Computed values

| Compound | System | Functional | Remark | Bader atomic charge Q of the attacked sulfur centre [e] | net Bader charge on the departing S [e] |
|---|---|---|---|---|---|
| a-GeS2 | reaction S-S + NH3 → S-NH2 + H-S of one molecule with one S-S bond, at one 2.02 Å bond picked as typical, with the attacked S bonded to 1 S and 1 Ge, and the leaving S to 1 S and 1 Ge at an angle of 105° to the bond, before the molecule comes | r2SCAN+rVV10 | a learned potential made the glass | -0.28 | -0.29 |